Computed values

Calculations on a thin film exposing the (111) face of Rh (thickness ~9 Å, Pt replacing the outermost Rh atoms) with SCAN yield a theoretical E_gap of 0.0 eV.
With PET-MAD-S 1.6 (machine-learned potential), we obtain for V₂GaAlSe₈ in No. 5 a shear modulus (VRH average) of 11.71 GPa, a Young's modulus (Voigt–Reuss–Hill average) of 28.64 GPa, a maximum phonon frequency at Γ (simulation cell) of 378.2 cm⁻¹ and a ΔE_mix vs. I4̄ GaVSe₄ and I4̄ AlVSe₄ of 0.167 meV/atom.